Crystal, Space group, Case, Functional, Remark, Density of states within about 0.4 eV of the Fermi level [states/eV per atom]
Ag2InSn, P4/mmm, "Al substituting for Sn, 25% Al", r2SCAN, -, 0.325
Ag-In compound AgIn, P-6m2, "gold dopant on a silver site, sublattice concentration 1/18", PBE, -, 0.340
Cr2Nb2CN, P2_1/m, "neutral hydrogen interstitial, supercell size: 24 atoms", r2SCAN, -, 0.403
zirconium arsenide ZrAs2, Pnma, "bismuth dopant on an arsenic site (7-fold site), sublattice concentration 1/16", r2SCAN, -, 0.178
Mo2ReS5Se, -, sheet, LDA, doubtful, 0.374
W3MoSi8, P2/m, "neutral W vacancy (site 2 of 2), 24-atom cell", r²SCAN+D3(BJ), -, 0.088
BeGeAs2, P3m1, -, PBE, -, 0.060
CaB3C3, R3m, -, r2SCAN, -, 0.302